Within ωB97M-V/SMD//B3LYP-D4, the aqueous cleavage of the Si-O bond of SiF-O at a corner of the prism Si6O9, on the edge between its two triangles, whose other corners bear H (a cluster model of SiO2) by OH⁻ (1 M etchant, 3 more waters treated explicitly, associative channel) (remark: this method missed its lab check) is found to have a G_rel of the reactant complex (RC) at 25 °C, with the infinitely separated reactants set to zero of 38.7 kJ mol⁻¹, a G(TS1) − G(separated reactants) for Si–O bond formation with H transfer at 25 °C of 46.8 kJ mol⁻¹, a free energy of the adduct intermediate relative to the isolated reactants at 25 °C of -49.1 kJ mol⁻¹, a Gibbs energy of the Si–O cleavage transition state (TS2) at 25 °C measured from the reactants at infinite separation of -2.8 kJ mol⁻¹ and a ΔG(separated reactants → product complex) at 25 °C of -44.7 kJ mol⁻¹.

Within ωB97M-V/SMD//B3LYP-D4, the rupture of the Si–N linkage upon OH⁻ attack on Si(NH2)2(OH)–NHSiH3 (a molecular model of silicon nitride) in aqueous media (1 M etchant, 6 more waters treated explicitly, associative channel) (remark: this method missed its lab check) is found to have a G_rel of the reactant complex (RC) at 25 °C, with the infinitely separated reactants set to zero of -4.6 kJ mol⁻¹, a G(TS1) − G(separated reactants) for Si–O bond formation with H transfer at 25 °C of 48.9 kJ mol⁻¹, a G(first intermediate, adduct) − G(separated reactants) at 25 °C of 13.2 kJ mol⁻¹, a ΔG‡(TS2, H transfer) measured from the separated reactants at 25 °C of 37.2 kJ mol⁻¹, a ΔG(IM2) relative to isolated reactants (adduct, T = 25 °C) of 1.4 kJ mol⁻¹ and a Gibbs energy ΔG at 25 °C of the third intermediate (an adduct) referenced to infinitely separated reactants of -8.0 kJ mol⁻¹.

the aqueous-phase reaction of Si(OH)2F-OH with H3PO4 and H3O⁺ that breaks the Si–O bond (extra explicit H2O: 3, etchant: 1 mol/L, preassociated, mechanism: associative) was studied in r²SCAN-D4/SMD//B3LYP-D4 (remark: this method missed its lab check), where its G_rel of the reactant complex (RC) at 25 °C, with the infinitely separated reactants set to zero equals 17.2 kJ mol⁻¹, its free energy of the Si–O bond-forming transition state TS1 relative to the isolated reactants at 25 °C equals 46.7 kJ mol⁻¹, its G(first intermediate, adduct) − G(separated reactants) at 25 °C equals 29.5 kJ mol⁻¹, its ΔG‡(TS2, H transfer) measured from the separated reactants at 25 °C equals 37.2 kJ mol⁻¹, its ΔG(IM2) relative to isolated reactants (adduct, T = 25 °C) equals 29.5 kJ mol⁻¹ and its Gibbs energy ΔG at 25 °C of the third intermediate (an adduct) referenced to infinitely separated reactants equals 25.5 kJ mol⁻¹.

the hydrolysis of the Si-Si bond in Si(OH)3-SiF3 (a cluster model of silicon) in aqueous solution (associative route in pure H₂O, 3 explicit waters in addition to the reactants) was studied in r²SCAN-D4/SMD//B3LYP-D4 (remark: this method missed its lab check), where its G_rel of the reactant complex (RC) at 25 °C, with the infinitely separated reactants set to zero equals -2.2 kJ mol⁻¹, its free energy of the Si–O bond-forming transition state TS1 relative to the isolated reactants at 25 °C equals 32.9 kJ mol⁻¹, its G(first intermediate, adduct) − G(separated reactants) at 25 °C equals 29.8 kJ mol⁻¹, its free energy of the second transition state (Si–Si bond breaking with hydrogen transfer) with respect to the isolated reactants at 25 °C equals 58.4 kJ mol⁻¹, its Gibbs free energy of the second intermediate (bond cleaved, new group on the central atom) relative to the separated reactants at 25 °C equals 19.1 kJ mol⁻¹ and its free energy of the H-transfer transition state TS3 relative to the isolated reactants at 25 °C equals 7.3 kJ mol⁻¹.

Within PBE0-D3(BJ)/SMD//B3LYP-D4, the aqueous cleavage of the Si-O bond of Si(CH3)(OH)2-OSi(OH)3 (a cluster model of a low-k organosilicate) by HO2⁻ (keeping its O-O bond) (3 further explicit waters, etchant at 1 mol/L, associative path) (remark: this method missed its lab check) is found to have a G_rel of the reactant complex (RC) at 25 °C, with the infinitely separated reactants set to zero of -25.9 kJ mol⁻¹, a free energy of the Si–O bond-forming transition state TS1 relative to the isolated reactants at 25 °C of 21.1 kJ mol⁻¹, a free energy of the adduct intermediate relative to the isolated reactants at 25 °C of 15.1 kJ mol⁻¹, a relative Gibbs energy of TS2 (Si-O cleavage and H transfer, 25 °C, separated reactants = 0) of 49.9 kJ mol⁻¹ and a ΔG(separated reactants → product complex) at 25 °C of 3.8 kJ mol⁻¹.

Within ωB97M-V/SMD//B3LYP-D4, the Ge-Ge bond oxidation of Ge(GeH3)2(OH)-GeH3 (germanium cluster model) by peracetic acid with HF in aqueous solution (stepwise oxidation mechanism, with 3 additional explicit waters, etchant as a preformed complex at 1 M) (remark: this method missed its lab check) is found to have a G_rel of the reactant complex (RC) at 25 °C, with the infinitely separated reactants set to zero of 12.0 kJ mol⁻¹, a free energy of the adduct intermediate relative to the isolated reactants at 25 °C of 15.0 kJ mol⁻¹ and a ΔG(separated reactants → product complex) at 25 °C of -359.1 kJ mol⁻¹.

the aqueous cleavage of the Si-Si bond of Si(OH)-Si at a corner of a ten-atom cage cut from silicon and capped with H, as on a (111) face (a cluster model of silicon) by HF2⁻ with NH4⁺ (3 further explicit waters, etchant at 1 mol/L, its parts already together, associative path) was studied in ωB97M-V/SMD//B3LYP-D4 (remark: this method missed its lab check), where its G_rel of the reactant complex (RC) at 25 °C, with the infinitely separated reactants set to zero equals 17.8 kJ mol⁻¹, its free energy of the Si–F bond-forming transition state TS1 relative to the isolated reactants at 25 °C equals 53.4 kJ mol⁻¹, its G(first intermediate, adduct) − G(separated reactants) at 25 °C equals 43.8 kJ mol⁻¹, its Gibbs free energy of the second intermediate (bond cleaved, new group on the central atom) relative to the separated reactants at 25 °C equals 56.7 kJ mol⁻¹, its free energy of the third transition state (2 hydrogen transfers) relative to the isolated reactants at 25 °C equals 75.5 kJ mol⁻¹ and its ΔG(separated reactants → product complex) at 25 °C equals -63.1 kJ mol⁻¹.

Within r²SCAN-D4/SMD//B3LYP-D4, Ti–O bond scission in Ti(OH)3-OTi(OH)3, a molecular model of TiO2, via acidic hydrolysis with H3O⁺ in water (hydrolysis reaction, 4 additional explicit waters, etchant concentration 1 mol/L) (remark: this method missed its lab check; includes the metal's uptake of water; the metal may hold too few waters; forms with a further bridge, which can be much lower, were left out) is found to have a G_rel of the reactant complex (RC) at 25 °C, with the infinitely separated reactants set to zero of -31.4 kJ mol⁻¹, a ΔG‡ (Ti–O cleavage, 25 °C, vs. separated reactants) of 23.7 kJ mol⁻¹ and a ΔG(separated reactants → product complex) at 25 °C of 8.9 kJ mol⁻¹.

aqueous-phase scission of the cadmium–sulfur bond in Cd(OH)(H2O)2-SH (a molecular model for CdS) by HBr (explicit solvation by 3 extra waters, 1 molar etchant in preassociated form, bond from metal to entering group formed first) was studied in ωB97M-V/C-PCM//B3LYP-D4 (remark: this method missed its lab check; includes the metal's uptake of water; the metal may hold too few waters), where its G_rel of the reactant complex (RC) at 25 °C, with the infinitely separated reactants set to zero equals -88.8 kJ mol⁻¹, its free energy of the Cd–Br bond-forming transition state TS1 relative to the isolated reactants at 25 °C equals -86.3 kJ mol⁻¹, its G_rel of the intermediate after coordination of a new non-water ligand to the metal and before bond cleavage (25 °C, reference: separated reactants) equals -103.5 kJ mol⁻¹, its Gibbs energy of the Cd–S cleavage transition state (TS2) at 25 °C measured from the reactants at infinite separation equals -54.4 kJ mol⁻¹ and its ΔG(separated reactants → product complex) at 25 °C equals -67.8 kJ mol⁻¹.

HO2⁻ oxidation of the Si-Si bond in Si(OH)3-Si(SiH3)2GeH3, a cluster model of SiGe, in water (1 M etchant, +3 explicit H2O, multi-step oxidation) was studied in LC-ωPBE-D3(BJ)/SMD//B3LYP-D4 (remark: this method missed its lab check), where its G_rel of the reactant complex (RC) at 25 °C, with the infinitely separated reactants set to zero equals -16.1 kJ mol⁻¹, its free energy of the Si–O bond-forming transition state TS1 relative to the isolated reactants at 25 °C equals 25.6 kJ mol⁻¹, its free energy of the adduct intermediate relative to the isolated reactants at 25 °C equals 1.6 kJ mol⁻¹, its ΔG‡ of TS2 measured from the separated reactants at 25 °C (Si–O formation with Si–Si and O–O scission and 2 H transfers) equals 52.3 kJ mol⁻¹ and its ΔG(separated reactants → product complex) at 25 °C equals -514.7 kJ mol⁻¹.

Within PBE0-D3(BJ)/SMD//B3LYP-D4, hydrolysis of the Si–N bond in the silicon nitride cluster model SiF3-N(SiH3)2 by water in aqueous solution (associative route in pure H₂O, 2 explicit waters in addition to the reactants) (remark: this method missed its lab check) is found to have a G_rel of the reactant complex (RC) at 25 °C, with the infinitely separated reactants set to zero of 30.7 kJ mol⁻¹, a free energy of the Si–O bond-forming transition state TS1 relative to the isolated reactants at 25 °C of 34.2 kJ mol⁻¹, a G(first intermediate, adduct) − G(separated reactants) at 25 °C of 8.6 kJ mol⁻¹, a ΔG(separated reactants → transition state 2) for forming the Si–O bond at 25 °C of 47.8 kJ mol⁻¹, a ΔG(IM2) relative to isolated reactants (adduct, T = 25 °C) of 35.9 kJ mol⁻¹ and a relative Gibbs energy of TS3 (Si-O scission and H transfer, 25 °C, separated reactants = 0) of 48.1 kJ mol⁻¹.

Within LC-ωPBE-D3(BJ)/SMD//B3LYP-D4, the aqueous cleavage of the Si-Si bond of SiF-Si at a corner of a ten-atom cage cut from silicon and capped with H, as on a (111) face (a cluster model of silicon) by acid hydrolysis with H3O⁺ (3 further explicit waters, etchant at 1 mol/L, associative path) (remark: this method missed its lab check; a structure keeps a stray imaginary mode; probably too high, as the hydronium must stay beside the bond) is found to have a G_rel of the reactant complex (RC) at 25 °C, with the infinitely separated reactants set to zero of 36.0 kJ mol⁻¹.

Within ωB97M-V/SMD//B3LYP-D4, cleavage of Al-N in Al(OH)2(H2O)-NHAl(OH)2(H2O) by HOOC-COOH in water, Al(OH)2(H2O)-NHAl(OH)2(H2O) being a cluster model of AlN (3 added explicit waters, c(etchant) = 1 mol/L, via initial addition of the new group to the metal) (remark: this method missed its lab check; includes the metal's uptake of water; the metal may hold too few waters; forms with a further bridge, which can be much lower, were left out) is found to have a G_rel of the reactant complex (RC) at 25 °C, with the infinitely separated reactants set to zero of -40.7 kJ mol⁻¹, a free energy of the Al–O bond-forming transition state TS1 relative to the isolated reactants at 25 °C of -13.5 kJ mol⁻¹, a ΔG for forming the first intermediate, with the bond unbroken and a new non-water ligand on the metal, from the separate reactants at 25 °C of -57.1 kJ mol⁻¹, a G(INT2) − G(separated reactants) at 25 °C (bond intact, new non-aqua ligand on the metal) of -103.8 kJ mol⁻¹, a ΔG(separated reactants → Al-N cleavage TS3) at 25 °C of -31.5 kJ mol⁻¹ and a ΔG(separated reactants → product complex) at 25 °C of -140.5 kJ mol⁻¹.

the aqueous cleavage of the Si-P bond of SiH2(OH)-PH2 (a cluster model of phosphorus-doped silicon) by acid hydrolysis with H3O⁺ (adduct-free direct pathway, 1 M etchant, 3 added explicit waters) was studied in ωB97M-V/SMD//B3LYP-D4 (remark: this method missed its lab check; probably too high, as the hydronium must stay beside the bond), where its G_rel of the reactant complex (RC) at 25 °C, with the infinitely separated reactants set to zero equals 36.9 kJ mol⁻¹, its relative Gibbs free energy of transition state 1 (H transfer, 25 °C, separated reactants = 0) equals 80.6 kJ mol⁻¹, its free energy of the intermediate before bond cleavage with respect to the isolated reactants at 25 °C equals 58.0 kJ mol⁻¹ and its ΔG(separated reactants → product complex) at 25 °C equals -35.2 kJ mol⁻¹.

the reaction in which H2SO5 oxidizes the Si-Si bond of the silicon model cluster SiH(SiH3)(OH)-SiH3 in water (stepwise oxidation mechanism, with 3 additional explicit waters, etchant as a preformed complex at 1 M) was studied in ωB97M-V/C-PCM//B3LYP-D4 (remark: this method missed its lab check), where its G_rel of the reactant complex (RC) at 25 °C, with the infinitely separated reactants set to zero equals 16.5 kJ mol⁻¹, its G(TS1) − G(separated reactants) for Si–O bond formation with H transfer at 25 °C equals 65.5 kJ mol⁻¹, its free energy of the adduct intermediate relative to the isolated reactants at 25 °C equals 42.2 kJ mol⁻¹ and its ΔG(separated reactants → product complex) at 25 °C equals -521.7 kJ mol⁻¹.

Within ωB97M-V/SMD//B3LYP-D4, the aqueous cleavage of the Si-H bond of Si(CH3)3-H (a cluster model of hydrogen-rich SiC or SiCO) by HF (adduct-free direct pathway, 1 M etchant, 3 added explicit waters) (remark: this method missed its lab check) is found to have a G_rel of the reactant complex (RC) at 25 °C, with the infinitely separated reactants set to zero of 25.3 kJ mol⁻¹, a Gibbs energy of the activated complex minus that of the isolated reactants at 25 °C (Si–F formation and Si–H rupture with 4-fold hydrogen transfer) of 127.5 kJ mol⁻¹ and a ΔG(separated reactants → product complex) at 25 °C of -78.3 kJ mol⁻¹.

Si(CH2SiH3)(OH)2-NHSiH3 + NH4⁺/F⁻ (aqueous Si–N cleavage, SiCN cluster model) (extra explicit H2O: 3, etchant: 1 mol/L, preassociated, mechanism: associative) was studied in r²SCAN-D4/SMD//B3LYP-D4 (remark: this method missed its lab check), where its G_rel of the reactant complex (RC) at 25 °C, with the infinitely separated reactants set to zero equals 10.7 kJ mol⁻¹, its free energy of the Si–F bond-forming transition state TS1 relative to the isolated reactants at 25 °C equals 48.1 kJ mol⁻¹, its G(first intermediate, adduct) − G(separated reactants) at 25 °C equals 35.5 kJ mol⁻¹, its ΔG‡(TS2, H transfer) measured from the separated reactants at 25 °C equals 43.3 kJ mol⁻¹, its ΔG(IM2) relative to isolated reactants (adduct, T = 25 °C) equals 23.5 kJ mol⁻¹ and its Gibbs energy ΔG at 25 °C of the third intermediate (an adduct) referenced to infinitely separated reactants equals 29.0 kJ mol⁻¹.

aqueous-phase scission of the indium–arsenic bond in In(OH)2(H2O)-AsH2 (a molecular model for InAs) by HF (without additional explicit water molecules, etchant 1 mol L⁻¹, route in which the metal binds the incoming group first) was studied in r²SCAN-D4/SMD//B3LYP-D4 (remark: this method missed its lab check; includes the metal's uptake of water; the metal may hold too few waters), where its G_rel of the reactant complex (RC) at 25 °C, with the infinitely separated reactants set to zero equals -37.5 kJ mol⁻¹, its TS1 free energy relative to the separate reactants at 25 °C (2 H transfers) equals 52.4 kJ mol⁻¹, its Gibbs energy of the first intermediate relative to the separated reactants, with the bond whole and no new group other than water on the metal, 25 °C equals 20.2 kJ mol⁻¹, its G_rel of the second TS (H transfer and In–F bond formation, 25 °C, zero at the isolated reactants) equals 41.5 kJ mol⁻¹, its G(INT2) − G(separated reactants) at 25 °C (bond intact, new non-aqua ligand on the metal) equals 4.0 kJ mol⁻¹ and its ΔG(separated reactants → product complex) at 25 °C equals 20.8 kJ mol⁻¹.

the Si–O bond-breaking reaction in aqueous H2PO4⁻ etching of strained SiO2, modeled at Si(OH)2-O in the ring cluster Si(OH)2O(SiH2O)2 (1 M etchant, 3 more waters treated explicitly, associative channel) was studied in ωB97M-V/C-PCM//B3LYP-D4 (remark: this method missed its lab check), where its G_rel of the reactant complex (RC) at 25 °C, with the infinitely separated reactants set to zero equals 6.4 kJ mol⁻¹, its free energy of the Si–O bond-forming transition state TS1 relative to the isolated reactants at 25 °C equals 29.9 kJ mol⁻¹, its free energy of the adduct intermediate relative to the isolated reactants at 25 °C equals 25.1 kJ mol⁻¹, its relative Gibbs energy of TS2 (Si-O cleavage and H transfer, 25 °C, separated reactants = 0) equals 49.1 kJ mol⁻¹ and its ΔG(separated reactants → product complex) at 25 °C equals -11.0 kJ mol⁻¹.

Within ωB97M-V/SMD//B3LYP-D4, the aqueous cleavage of the Si-N bond of Si(OSiH3)2(NH2)-NHSiH3 (a cluster model of silicon oxynitride) by HO2⁻ (keeping its O-O bond) (1 M etchant, 3 more waters treated explicitly, associative channel) (remark: this method missed its lab check) is found to have a G_rel of the reactant complex (RC) at 25 °C, with the infinitely separated reactants set to zero of 18.9 kJ mol⁻¹, a G(first intermediate, adduct) − G(separated reactants) at 25 °C of 0.4 kJ mol⁻¹, a ΔG‡(TS2, H transfer) measured from the separated reactants at 25 °C of 29.5 kJ mol⁻¹, a ΔG(IM2) relative to isolated reactants (adduct, T = 25 °C) of 28.6 kJ mol⁻¹, a ΔG(separated reactants → Si-N cleavage TS3) at 25 °C of 37.8 kJ mol⁻¹ and a ΔG(separated reactants → product complex) at 25 °C of -19.2 kJ mol⁻¹.

aqueous-phase scission of the silicon–oxygen bond in Si(OH)2F-OSi(OH)3 (a molecular model for SiO2) by the F⁻ ion (1 M etchant, 6 more waters treated explicitly, associative channel) was studied in LC-ωPBE-D3(BJ)/SMD//B3LYP-D4 (remark: this method missed its lab check), where its G_rel of the reactant complex (RC) at 25 °C, with the infinitely separated reactants set to zero equals -13.2 kJ mol⁻¹, its free energy of the Si–F bond-forming transition state TS1 relative to the isolated reactants at 25 °C equals 16.1 kJ mol⁻¹, its free energy of the adduct intermediate relative to the isolated reactants at 25 °C equals -13.2 kJ mol⁻¹, its Gibbs energy of the Si–O cleavage transition state (TS2) at 25 °C measured from the reactants at infinite separation equals 49.9 kJ mol⁻¹ and its ΔG(separated reactants → product complex) at 25 °C equals -2.0 kJ mol⁻¹.

Within PBE0-D3(BJ)/SMD//B3LYP-D4, the Sn(OH)3-NHSn(OH)3 + OH⁻ reaction in water (Sn–N cleavage, cluster model of an oxidized Sn nitride surface) (hydrolysis reaction, 3 additional explicit waters, etchant concentration 1 mol/L) (remark: this method missed its lab check; includes the metal's uptake of water; the metal may hold too few waters; forms with a further bridge, which can be much lower, were left out) is found to have a G_rel of the reactant complex (RC) at 25 °C, with the infinitely separated reactants set to zero of -134.2 kJ mol⁻¹, a ΔG‡ (Sn–N cleavage, 25 °C, vs. separated reactants) of -73.0 kJ mol⁻¹ and a ΔG(separated reactants → product complex) at 25 °C of -137.6 kJ mol⁻¹.

Within ωB97M-V/SMD//B3LYP-D4, Si-Ge bond breaking by HF2⁻(aq) in SiGe modeled as a Si(OH)2F-GeH3 cluster (1 M etchant, 3 more waters treated explicitly, associative channel) (remark: this method missed its lab check) is found to have a G_rel of the reactant complex (RC) at 25 °C, with the infinitely separated reactants set to zero of 15.3 kJ mol⁻¹, a free energy of the Si–F bond-forming transition state TS1 relative to the isolated reactants at 25 °C of 28.1 kJ mol⁻¹, a G(first intermediate, adduct) − G(separated reactants) at 25 °C of 10.6 kJ mol⁻¹, a Gibbs energy of the Si–Ge cleavage transition state (TS2) at 25 °C measured from the reactants at infinite separation of 40.6 kJ mol⁻¹, a Gibbs free energy of the second intermediate (bond cleaved, new group on the central atom) relative to the separated reactants at 25 °C of 13.4 kJ mol⁻¹ and a free energy of the third transition state (3 hydrogen transfers) relative to the isolated reactants at 25 °C of 20.2 kJ mol⁻¹.

the aqueous oxidation of the Si-H bond of Si-H at a corner of a ten-atom cage cut from silicon and capped with H, as on a (111) face (a cluster model of silicon) by H2O2 with F⁻ (stepwise oxidation mechanism, with 3 additional explicit waters, etchant as a preformed complex at 1 M) was studied in r²SCAN-D4/SMD//B3LYP-D4 (remark: this method missed its lab check), where its G_rel of the reactant complex (RC) at 25 °C, with the infinitely separated reactants set to zero equals 24.1 kJ mol⁻¹, its ΔG‡(TS1) relative to separated reactants (Si–O formation + 2 H transfers, 25 °C) equals 76.6 kJ mol⁻¹, its free energy of the adduct intermediate relative to the isolated reactants at 25 °C equals 65.6 kJ mol⁻¹, its G_rel of TS2 (H–O formation + Si–H scission + O–O scission + H transfer, 25 °C, zero at isolated reactants) equals 82.0 kJ mol⁻¹ and its ΔG(separated reactants → product complex) at 25 °C equals -385.7 kJ mol⁻¹.

Si-O bond breaking by OH⁻(aq) in SiO2 modeled as a Si(OSiH3)F2-OSiH3 cluster (1 M etchant, 6 more waters treated explicitly, associative channel) was studied in ωB97M-V/C-PCM//B3LYP-D4 (remark: this method missed its lab check), where its G_rel of the reactant complex (RC) at 25 °C, with the infinitely separated reactants set to zero equals 37.2 kJ mol⁻¹, its G(TS1) − G(separated reactants) for Si–O bond formation with H transfer at 25 °C equals 41.2 kJ mol⁻¹, its G(first intermediate, adduct) − G(separated reactants) at 25 °C equals -48.4 kJ mol⁻¹, its ΔG(separated reactants → transition state 2) for forming the Si–O bond at 25 °C equals -8.8 kJ mol⁻¹, its ΔG(IM2) relative to isolated reactants (adduct, T = 25 °C) equals -13.7 kJ mol⁻¹ and its free energy of the third transition state (2 hydrogen transfers) relative to the isolated reactants at 25 °C equals 21.9 kJ mol⁻¹.

Si–O bond scission in SiF3-OSi(OH)3, a molecular model of SiO2, via acidic hydrolysis with H3O⁺ in water (1 M etchant, 4 more waters treated explicitly, associative channel) was studied in PBE0-D3(BJ)/SMD//B3LYP-D4 (remark: this method missed its lab check; probably too high, as the hydronium must stay beside the bond), where its G_rel of the reactant complex (RC) at 25 °C, with the infinitely separated reactants set to zero equals 20.7 kJ mol⁻¹, its free energy of the Si–O bond-forming transition state TS1 relative to the isolated reactants at 25 °C equals 37.2 kJ mol⁻¹, its G(first intermediate, adduct) − G(separated reactants) at 25 °C equals 27.6 kJ mol⁻¹, its ΔG(IM2) relative to isolated reactants (adduct, T = 25 °C) equals 33.2 kJ mol⁻¹, its free energy of the H-transfer transition state TS3 relative to the isolated reactants at 25 °C equals 47.7 kJ mol⁻¹ and its Gibbs energy ΔG at 25 °C of the third intermediate (an adduct) referenced to infinitely separated reactants equals 47.5 kJ mol⁻¹.

Within PBE0-D3(BJ)/SMD//B3LYP-D4, the aqueous cleavage of the Si-P bond of SiF3-PH2 (a cluster model of phosphorus-doped silicon) by F⁻ (1 M etchant, 3 more waters treated explicitly, associative channel) (remark: this method missed its lab check) is found to have a G_rel of the reactant complex (RC) at 25 °C, with the infinitely separated reactants set to zero of 37.4 kJ mol⁻¹, a G(first intermediate, adduct) − G(separated reactants) at 25 °C of -21.3 kJ mol⁻¹, a ΔG(separated reactants → transition state 2) for forming the Si–O bond at 25 °C of 1.4 kJ mol⁻¹, a ΔG(IM2) relative to isolated reactants (adduct, T = 25 °C) of -4.9 kJ mol⁻¹, a G_rel of TS3 (breaking Si···P bond, 3 H transfers, zero at separated reactants, 25 °C) of 31.1 kJ mol⁻¹ and a ΔG(separated reactants → product complex) at 25 °C of -92.3 kJ mol⁻¹.

H3O⁺-assisted Si–O bond cleavage by H3PO4 in the low-k organosilicate cluster model Si(CH3)2(OH)-OSiH3 in aqueous solution (direct mechanism with no adduct intermediate, 3 additional explicit waters, preformed etchant complex at 1 mol/L) was studied in PBE0-D3(BJ)/SMD//B3LYP-D4 (remark: this method missed its lab check), where its G_rel of the reactant complex (RC) at 25 °C, with the infinitely separated reactants set to zero equals 12.5 kJ mol⁻¹, its ΔGTS vs. isolated reactants (Si–O formation + Si–O scission + 2 H transfers, T = 25 °C) equals 85.2 kJ mol⁻¹ and its ΔG(separated reactants → product complex) at 25 °C equals 20.4 kJ mol⁻¹.

the aqueous cleavage of the Si-H bond of Si(OSiH3)(SiH3)2-H (a cluster model of silicon's native oxide) by HF with H3O⁺ (extra explicit H2O: 3, etchant: 1 mol/L, preassociated, mechanism: associative) was studied in PBE0-D3(BJ)/SMD//B3LYP-D4 (remark: this method missed its lab check), where its G_rel of the reactant complex (RC) at 25 °C, with the infinitely separated reactants set to zero equals 28.5 kJ mol⁻¹, its ΔG‡(TS1) relative to separated reactants (Si–F formation + 2 H transfers, 25 °C) equals 63.1 kJ mol⁻¹, its G(first intermediate, adduct) − G(separated reactants) at 25 °C equals 56.9 kJ mol⁻¹, its ΔG‡(TS2, H transfer) measured from the separated reactants at 25 °C equals 61.3 kJ mol⁻¹, its ΔG(IM2) relative to isolated reactants (adduct, T = 25 °C) equals 60.5 kJ mol⁻¹ and its ΔG(TS3) vs. separated reactants, Si–H bond breaking with H transfer, T = 25 °C equals 80.6 kJ mol⁻¹.

Within PBE0-D3(BJ)/SMD//B3LYP-D4, aqueous-phase rupture of the Si-H bond of the Si model Si(SiH3)F2-H by OH⁻ accompanied by N(CH3)4⁺ (extra explicit H2O: 3, etchant: 1 mol/L, preassociated, mechanism: associative) (remark: this method missed its lab check) is found to have a G_rel of the reactant complex (RC) at 25 °C, with the infinitely separated reactants set to zero of 26.5 kJ mol⁻¹, a G(first intermediate, adduct) − G(separated reactants) at 25 °C of -56.1 kJ mol⁻¹, a Gibbs free energy of the second intermediate (bond cleaved, new group on the central atom) relative to the separated reactants at 25 °C of 0.0 kJ mol⁻¹ and a ΔG(separated reactants → product complex) at 25 °C of -132.6 kJ mol⁻¹.

the aqueous HF + H3O⁺ etch step on an oxidized W nitride surface (cluster WO2(OH)-NHWO2OH, W-N bond broken) (explicit solvation by 3 extra waters, 1 molar etchant in preassociated form, bond from metal to entering group formed first) was studied in LC-ωPBE-D3(BJ)/SMD//B3LYP-D4 (remark: this method missed its lab check; includes the metal's uptake of water; the metal may hold too few waters; forms with a further bridge, which can be much lower, were left out), where its G_rel of the reactant complex (RC) at 25 °C, with the infinitely separated reactants set to zero equals -52.4 kJ mol⁻¹, its G(TS1) − G(separated reactants) for W–F bond formation with H transfer at 25 °C equals -38.0 kJ mol⁻¹, its G_rel of the intermediate after coordination of a new non-water ligand to the metal and before bond cleavage (25 °C, reference: separated reactants) equals -82.3 kJ mol⁻¹, its Gibbs energy of the W–N cleavage transition state (TS2) at 25 °C measured from the reactants at infinite separation equals -48.7 kJ mol⁻¹ and its ΔG(separated reactants → product complex) at 25 °C equals -150.0 kJ mol⁻¹.

the aqueous cleavage of the Ga-N bond of Ga(NH2)2(NH3)-NHGa(NH2)2(NH3) (a cluster model of GaN) by HF with H3O⁺ (3 further explicit waters, etchant at 1 mol/L, its parts already together, a path on which the metal first binds the new group) was studied in PBE0-D3(BJ)/SMD//B3LYP-D4 (remark: this method missed its lab check; includes the metal's uptake of water; the metal may hold too few waters; forms with a further bridge, which can be much lower, were left out), where its G_rel of the reactant complex (RC) at 25 °C, with the infinitely separated reactants set to zero equals -293.2 kJ mol⁻¹, its free energy of the Ga–F bond-forming transition state TS1 relative to the isolated reactants at 25 °C equals -268.5 kJ mol⁻¹, its G_rel of the intermediate after coordination of a new non-water ligand to the metal and before bond cleavage (25 °C, reference: separated reactants) equals -310.2 kJ mol⁻¹, its Gibbs energy of the Ga–N cleavage transition state (TS2) at 25 °C measured from the reactants at infinite separation equals -244.7 kJ mol⁻¹ and its ΔG(separated reactants → product complex) at 25 °C equals -315.0 kJ mol⁻¹.